BEEF-vdW, on RPBE's structures gives the (0001) face of Zr2TaC2 [P3m1, #156] (slab: large) a BEEF-vdW adsorption energy of CO of -2.78 eV.